DFT results

Q: What does DFT (r2SCAN) give for the 6H-SiC(0001)–TaNi$_3$ interface?
A: The interface energy is 1.37 J/m².

Task: estimate the DFT (r2SCAN) result for the AlGaN$_2$(000-1)–Sc$_5$Sn$_3$ interface.
Answer: interface energy -0.38 J/m²

Q: What does DFT (r2SCAN) give for the diamond(001)–ZrGa$_2$ interface?
A: The interface energy is 4.04 J/m².

Q: What does DFT (r2SCAN) give for the O-terminated diamond(110)–TiNi$_2$Ga interface?
A: The interface energy is -2.26 J/m².

Q: What does DFT (r2SCAN) give for the N-terminated diamond(001)–LaH$_2$ interface?
A: The interface energy is 1.88 J/m².

Task: estimate the DFT (r2SCAN) result for the Si(110)–PdCu interface.
Answer: interface energy -1.17 J/m²

Task: estimate the DFT (r2SCAN) result for the Ga$_2$AsSb(001)–Pd$_5$In$_3$ interface.
Answer: interface energy 0.55 J/m²

Task: estimate the DFT (r2SCAN) result for the 3C-SiC(001)–TaMoN interface.
Answer: interface energy 0.05 J/m²